First-principles data

Calculations on aqueous Ge-H scission on germanium (Ge(GeH3)2(OH)-H cluster) with F⁻ as the etching species (3 additional explicit water molecules, 1 M etchant, direct pathway without adduct formation) with LC-ωPBE-D3(BJ)/SMD//B3LYP-D4 (remark: this method missed its lab check; no saddle was found, so a constrained structure stands in for it) yield a Gibbs energy of the first transition state relative to the separated reactants (Ge-F forms and Ge-H breaks, 25 °C) of 156.8 kJ/mol.
With PBE0-D3(BJ)/SMD//B3LYP-D4, we obtain for the reaction SiH2F-SiH3 + F⁻ (Si-Si cleavage, aqueous, Si cluster model) (microsolvated by 3 extra waters, 1 mol/L etchant, associative route) (remark: this method missed its lab check; no saddle was found, so a constrained structure stands in for it) a Gibbs energy of the first transition state relative to the separated reactants (Si-F forms, 25 °C) of 32.1 kJ/mol and a Gibbs energy of the third transition state relative to the separated reactants (Si-O forms, 25 °C) of 75.4 kJ/mol.